Ba₂SrFe₂SnO₉ (P3̄m1, no. 164) was studied in r²SCAN, where its volume per atom equals 12.5 Å3/atom.
Within r²SCAN, In at the Zn position (InZn) (site 1 of 3) in Mg₂Zn₃Se₂Te₃ (Cm, no. 8) (on 1 of 9 sublattice sites) is found to have a ΔE_sub of 1.32 eV.
Within HSE12s, the (110) facet of Y₅GaAl₄ (P4/mmm, no. 123) (7.5 Å slab) (remark: doubtful: it includes the strain energy of another functional's geometry) is found to have a surface energy σ of 1.20 J m-2.
InAl₂ (P3̄m1, no. 164) was studied in GGA-PBEsol, where its enthalpy of formation equals 0.13 eV/atom.
The (110) surface of Si (P21/m) (9.7 Å film, hydrogen-capped) was studied in HISS, where its theoretical band gap equals 1.96 eV. As measured, bulk Si (cubic, Fd-3m) has a band gap of 1.12 eV (298 K).
Within r²SCAN, a neutral missing Ta atom (VTa) (site 2 of 5) in Zr₃Ta₅C₈ (Cm, no. 8) (48-atom supercell) is found to have a density of states N(E) averaged over approximately E_F ± 0.4 eV of 0.235 states/eV per atom.
The (101̄0) facet of Pt₅Al (P6̄2m, no. 189) (12.4 Å slab) was studied in WC (remark: doubtful: it includes the strain energy of another functional's geometry), where its surface energy σ equals 2.37 J m-2.
Within PBEsol+D3, the (010) facet of AgCdInSe₃ (Cm, no. 8) (10.7 Å slab) is found to have a theoretical band gap of 0.90 eV.
Within WC, the (010) facet of Sr₂Pd₂Ga (C2/c, no. 15) (11.9 Å slab) (remark: doubtful: it includes the strain energy of another functional's geometry) is found to have a surface energy σ of 1.05 J m-2.
Within optB88-vdW, Sc₇Ge₂Te₂ (Imm2, no. 44) is found to have a density of states N(E) averaged over approximately E_F ± 0.4 eV of 1.037 states/eV per atom.
Ru3Rh (Imm2) was studied in HSE, where its density of states N(E) averaged over approximately E_F ± 0.2 eV equals 0.700 states/eV per atom and its Fermi-surface average of v_F equals 6.379 10⁵ m/s.
Within HSE, the (100) facet of CsRbH₂Cl₄ (I422, no. 97) (10.7 Å slab) is found to have a vertical distance between the film's topmost and bottommost nuclei of 9.484 Å and a smallest interatomic separation of 1.396 Å.
The (110) surface of TaAu2Cu (P4/mmm) (6.2 Å film) was studied in r²SCAN, where its mean nearest-neighbor separation equals 2.686 Å, its vertical distance between the film's topmost and bottommost nuclei equals 4.191 Å and its smallest interatomic separation equals 2.627 Å.
Ru at the Ti position (RuTi) in Ti₂C (dititanium carbide) (I4₁/amd, no. 141) (on 1 of 16 sublattice sites) was studied in HISS, where its density of states N(E) averaged over approximately E_F ± 0.4 eV equals 0.459 states/eV per atom.
Within r²SCAN, Cs3Rb2AuBi2 (R-3m) is found to have a volume per atom of 45.5 Å3/atom.
The (100) facet of Sr₂CuFeO₃S (P4/nmm, no. 129) (3.8 Å slab) was studied in r²SCAN, where its density of states N(E) averaged over approximately E_F ± 0.2 eV equals 0.240 states/eV per atom, its spin polarization around the Fermi energy equals -74.56 % and its maximum spin magnetic moment on a single atom equals 3.687 μ_B.
Within r²SCAN, a (110) slab of Cs₂Rh₂NiS₄ (film thickness ~8 Å, plane indexed on the ordered lattice, Te replacing the outermost S atoms) is found to have a density of states N(E) averaged over approximately E_F ± 0.2 eV of 0.408 states/eV per atom, a spin polarization around the Fermi energy of 30.12 % and a maximum spin magnetic moment on a single atom of 0.599 μ_B.
S at the O position (SO) (next to 2 Al and 1 Ru) in RuAlO₄ (P2₁/c, no. 14) (on 1 of 24 sublattice sites) was studied in r2SCAN+D3(BJ)-ATM (remark: doubtful: it includes the strain energy of another functional's geometry), where its ΔE_sub equals 3.54 eV.
P at the Se position (PSe) (4-fold site) in orthorhombic copper(II) selenide (on 1 of 18 sublattice sites) was studied in MS-PBEl (remark: doubtful: it includes the strain energy of another functional's geometry), where its ΔE_sub equals 0.54 eV.
CaCoNiSi2 (I-4m2) was studied in optB86b-vdW, where its density of states N(E) averaged over approximately E_F ± 0.2 eV equals 0.740 states/eV per atom.
The (110) facet of Pd₅CuIn₄ (P4/mmm, no. 123) (9.1 Å slab) was studied in PET-MAD-S 1.6 (machine-learned potential), where its surface energy σ equals 0.94 J m-2.
Ta₂WTe₄S₂ (Cm, no. 8) was studied in r2SCAN+D3(BJ), where its enthalpy of formation equals -0.55 eV/atom.
Within GGA-PBEsol, a neutral missing Hf atom (VHf) (site 1 of 3) in Hf₅Ga₂N₃ (R3̄m, no. 166) (40-atom supercell) is found to have a density of states N(E) averaged over approximately E_F ± 0.4 eV of 0.357 states/eV per atom.
Within r2SCAN+rVV10+SOC, Ga₅PAs₃Sb (R3m, no. 160) (remark: doubtful: it includes the strain energy of another functional's geometry) is found to have an enthalpy of formation of -0.37 eV/atom.